Q: What does r2SCAN meta-GGA give for LaY5Al6 in Immm?
A: The states at the Fermi level is 0.37 per eV per atom.